{"compound": "TiBaSeS₂", "space_group": "C222₁, no. 20", "method": "r²SCAN", "remark": "has imaginary modes; may be too low, without LO-TO splitting", "frequency of the highest phonon mode [1/cm]": 443}
{"compound": "BaMo₂P₄O₁₄", "space_group": "C2/c, no. 15", "method": "r2SCAN+U", "frequency of the highest phonon mode [1/cm]": 1245, "ωLO,max at Γ [1/cm]": 1237, "centroid of the phonon DOS [1/cm]": 496, "first-moment Debye temperature [K]": 951, "largest gap in the phonon spectrum [1/cm]": 170, "zero-point energy (ZPE) [meV/atom]": 92.2}
{"compound": "SnCdAg₂Se₂S₂", "space_group": "Fmm2, no. 42", "method": "r2SCAN+rVV10", "frequency of the highest phonon mode [1/cm]": 339, "ωLO,max at Γ [1/cm]": 337, "centroid of the phonon DOS [1/cm]": 145, "first-moment Debye temperature [K]": 278, "largest gap in the phonon spectrum [1/cm]": 47, "zero-point energy (ZPE) [meV/atom]": 27.0}
{"compound": "NiBaC₂", "space_group": "Amm2, no. 38", "method": "r²SCAN", "frequency of the highest phonon mode [1/cm]": 1526, "centroid of the phonon DOS [1/cm]": 367, "first-moment Debye temperature [K]": 705, "largest gap in the phonon spectrum [1/cm]": 962, "zero-point energy (ZPE) [meV/atom]": 68.3, "cv at 298 K [J g⁻¹ K⁻¹]": 0.355}
{"compound": "ZrScCuS₄", "space_group": "Imma, no. 74", "method": "r²SCAN", "remark": "may be too low, without LO-TO splitting", "frequency of the highest phonon mode [1/cm]": 388}
{"compound": "HfNiF₆", "space_group": "R-3, no. 148", "method": "r2SCAN+U", "frequency of the highest phonon mode [1/cm]": 655, "centroid of the phonon DOS [1/cm]": 276, "first-moment Debye temperature [K]": 530, "largest gap in the phonon spectrum [1/cm]": 129, "zero-point energy (ZPE) [meV/atom]": 51.4, "cv at 298 K [J g⁻¹ K⁻¹]": 0.477}
{"compound": "SrAlIO6", "space_group": "P-31c", "method": "r²SCAN", "frequency of the highest phonon mode [1/cm]": 791, "ωLO,max at Γ [1/cm]": 791, "centroid of the phonon DOS [1/cm]": 415, "first-moment Debye temperature [K]": 796, "largest gap in the phonon spectrum [1/cm]": 11, "zero-point energy (ZPE) [meV/atom]": 77.2}
{"compound": "PtSr₂BaO₆", "space_group": "P2₁/c, no. 14", "method": "r²SCAN", "remark": "has imaginary modes; may be too low, without LO-TO splitting", "frequency of the highest phonon mode [1/cm]": 654}
{"compound": "NiVP₂O₈", "space_group": "P2₁/m, no. 11", "method": "r2SCAN+U", "frequency of the highest phonon mode [1/cm]": 1297, "ωLO,max at Γ [1/cm]": 1296, "centroid of the phonon DOS [1/cm]": 500, "first-moment Debye temperature [K]": 959, "largest gap in the phonon spectrum [1/cm]": 159, "zero-point energy (ZPE) [meV/atom]": 93.0}
{"compound": "AlRhY₄", "space_group": "F-43m, no. 216", "method": "r²SCAN", "frequency of the highest phonon mode [1/cm]": 241, "centroid of the phonon DOS [1/cm]": 131, "first-moment Debye temperature [K]": 252, "largest gap in the phonon spectrum [1/cm]": 29, "zero-point energy (ZPE) [meV/atom]": 24.4, "cv at 298 K [J g⁻¹ K⁻¹]": 0.297}
{"compound": "PdNa₂F₄", "space_group": "P2₁/c, no. 14", "method": "r²SCAN", "frequency of the highest phonon mode [1/cm]": 575, "ωLO,max at Γ [1/cm]": 575, "centroid of the phonon DOS [1/cm]": 248, "first-moment Debye temperature [K]": 475, "largest gap in the phonon spectrum [1/cm]": 92, "zero-point energy (ZPE) [meV/atom]": 46.1}
{"compound": "Cu(BF4)2", "space_group": "C2/m", "method": "r2SCAN+rVV10", "frequency of the highest phonon mode [1/cm]": 1367, "ωLO,max at Γ [1/cm]": 1367, "centroid of the phonon DOS [1/cm]": 444, "first-moment Debye temperature [K]": 852, "largest gap in the phonon spectrum [1/cm]": 141, "zero-point energy (ZPE) [meV/atom]": 82.6}
{"compound": "LiClO₄·H₂O", "space_group": "C2/c, no. 15", "method": "r²SCAN", "frequency of the highest phonon mode [1/cm]": 3707, "ωLO,max at Γ [1/cm]": 3707, "centroid of the phonon DOS [1/cm]": 746, "first-moment Debye temperature [K]": 1431, "largest gap in the phonon spectrum [1/cm]": 1989, "zero-point energy (ZPE) [meV/atom]": 138.8}
{"compound": "AlBa₂SbO₆", "space_group": "Fm-3m, no. 225", "method": "r²SCAN", "frequency of the highest phonon mode [1/cm]": 721, "centroid of the phonon DOS [1/cm]": 328, "first-moment Debye temperature [K]": 629, "largest gap in the phonon spectrum [1/cm]": 52, "zero-point energy (ZPE) [meV/atom]": 61.0, "cv at 298 K [J g⁻¹ K⁻¹]": 0.383}
{"compound": "Co4Ga3Al", "space_group": "P4/mmm", "method": "r²SCAN", "frequency of the highest phonon mode [1/cm]": 384, "centroid of the phonon DOS [1/cm]": 217, "first-moment Debye temperature [K]": 416, "largest gap in the phonon spectrum [1/cm]": 0, "zero-point energy (ZPE) [meV/atom]": 40.3, "cv at 298 K [J g⁻¹ K⁻¹]": 0.384}
{"compound": "In₂ScBiO₆", "space_group": "R3, no. 146", "method": "r²SCAN", "frequency of the highest phonon mode [1/cm]": 604, "ωLO,max at Γ [1/cm]": 604, "centroid of the phonon DOS [1/cm]": 301, "first-moment Debye temperature [K]": 578, "largest gap in the phonon spectrum [1/cm]": 17, "zero-point energy (ZPE) [meV/atom]": 56.0}